Simulation summary

Formula  Symmetry  Case  Functional  Remark  γ_surf [J/m^2]
LaCoC  P21/c  (001) surface, 11.1 Å film  DFT (PBEsol)  -  1.50
Cu₂In₂Sb  C2/m  (100) surface plane, thickness t = 8.6 Å  DFT (PBEsol)  -  0.56
LaHfAu2Ga2  P-6m2  (11-20) surface, 4.4 Å film  HSE12s  doubtful: it includes the strain energy of another functional's geometry  1.38
Ta₂NbGa₂  P4/mbm  (100) surface plane, thickness t = 10.3 Å  DFT (PBEsol)  -  2.88
Ru₂PtGa₃  Cmmm  (100) surface plane, thickness t = 8.4 Å  DFT (PBEsol)  -  1.89
Au7Ag5  C2/m  (010) surface, 4.3 Å film  EAM (force field)  -  1.24
Sc4Co2Au  R-3m  (0001) surface, 7.1 Å film  PET-OMat-S (machine-learned potential)  -  1.01
Ta₂Mo  P4/nmm  (100) surface plane, thickness t = 8.0 Å  DFT (PBEsol)  -  3.23
CsAsH2  Cm  (010) surface, 5.9 Å film  DFT (PBEsol)  -  0.16
KMnO₄  Pnma  (001) surface plane, thickness t = 11.1 Å  r2SCAN meta-GGA  -  0.16
MgYScAl  F-43m  (110) surface plane, thickness t = 10.0 Å  r²SCAN+rVV10  doubtful: it includes the strain energy of another functional's geometry  1.36
Sc₃Ru₂Al  P4/mmm  (110) surface plane, thickness t = 9.1 Å  optB88-vdW  doubtful: it includes the strain energy of another functional's geometry  1.88
TaRuCo₂  I4/mmm  (100) surface plane, thickness t = 5.5 Å  HISS  doubtful: it includes the strain energy of another functional's geometry  3.54
PdAuAgCu  P4mm  (110) surface plane, thickness t = 6.1 Å  EAM (force field)  -  1.29
V₄W₅  C2/m  (010) surface plane, thickness t = 4.3 Å  HSE03  doubtful: it includes the strain energy of another functional's geometry  3.33
KLi2LuSb2  P-3m1  (11-20) surface, 11.5 Å film  DFT-LDA  doubtful: it includes the strain energy of another functional's geometry  0.59
D022 TaNi₃  -  (100) surface plane, thickness t = 7.2 Å  r²SCAN+rVV10  -  3.36
Ni₆Ga₈Al  R-3  (0001) surface plane, thickness t = 9.7 Å  MACE-MPA-0 (machine-learned potential)  -  1.32
Sr₂Rh₃Sb₄  Fmmm  (001) surface plane, thickness t = 13.3 Å  DFT (PBEsol)  -  0.30
Sc₄Pd₂AuIn  R-3m  (11-20) surface plane, thickness t = 11.8 Å  HSE06 hybrid DFT  doubtful: it includes the strain energy of another functional's geometry  1.16
ZrV₃C₄  R-3m  (11-20) surface plane, thickness t = 6.0 Å  DFT (PBEsol)  -  3.10
Rh5Zn4Si  P4/mmm  (110) surface, 6.2 Å film  DFT (PBEsol)  -  1.97
UAs  Pm-3m  (110) surface, 9.8 Å film  MACE-MPA-0 (machine-learned potential)  -  0.92
PdWP2  P63/mmc  (10-10) surface, 11.8 Å film  HSE06 hybrid DFT  doubtful: it includes the strain energy of another functional's geometry  1.54
Hf₂AlB₆  P6/mmm  (10-10) surface plane, thickness t = 9.2 Å  DFT (PBEsol)  -  3.59
CaScBi₂  R-3m  (10-10) surface plane, thickness t = 12.2 Å  HSE06 hybrid DFT  doubtful: it includes the strain energy of another functional's geometry  0.71
Pd₆SnSb₂  P-62m  (10-10) surface plane, thickness t = 12.9 Å  r2SCAN meta-GGA  -  1.05
Lu₂ZrO₅  Cmcm  (110) surface plane, thickness t = 7.6 Å  DFT (PBEsol)  -  0.87
Hf₃SiC  Cmcm  (110) surface plane, thickness t = 9.7 Å  SevenNet-l3i5 (machine-learned potential)  -  1.84
AgCuAl3  I4mm  (110) surface, 7.9 Å film  PBEsol+D3(BJ)  doubtful: it includes the strain energy of another functional's geometry  1.81
Gd2BiO2  I4/mmm  (100) surface, 5.8 Å film  HSE06 hybrid DFT  doubtful: it includes the strain energy of another functional's geometry  0.96
SrLaAgIn  F-43m  (110) surface plane, thickness t = 8.2 Å  HSE06 hybrid DFT  doubtful: it includes the strain energy of another functional's geometry  0.66